DFT results

We ran r2SCAN on Cu substituting for Co at the Σ5 (310)[001] symmetric tilt grain boundary in fluorite CoSi2 (1.12 solute atoms per nm²) (remark: not checked against measurements; a lower structure may exist) and found that its E_seg (best site, relative to the matching site in bulk CoSi2, negative if bound) is -0.77 eV.